Simulation summary

PBEsol on HSE06 geometries gives a manganese-on-silicon substitution (MnSi) in beta-silicon nitride (space group P6₃/m) (charge -1, spin 2, about Cs symmetry, nucleus: Mn with 4 N at 1.85 to 1.93 Å, part of the defect and with the most spin) (remark: not checked against measurements; the sign means little, as η is near 1) a nuclear quadrupole coupling constant of ⁵⁵Mn of 72.3 MHz.
DD-PBE0 on HSE06 geometries predicts that the manganese-boron pair (Mnᵢ–B_Si) in c-silicon (charge +1, spin 5/2, about C3v symmetry, nucleus: Mn with 1 B at 2.21 Å and 9 Si at 2.48 to 2.82 Å, part of the defect and with the most spin) (remark: not checked against measurements) has a nuclear quadrupole coupling constant of ⁵⁵Mn of -20.4 MHz.
r2SCAN on HSE06 geometries gives a manganese-on-silicon substitution (MnSi) in 4H-silicon carbide (4H polytype, charge -1, spin 2, on the quasi-cubic site of Si, about Cs symmetry, nucleus: Mn with 4 C at 2.01 to 2.04 Å, part of the defect and with the most spin) (remark: not checked against measurements) a nuclear quadrupole coupling constant of ⁵⁵Mn of 85.5 MHz.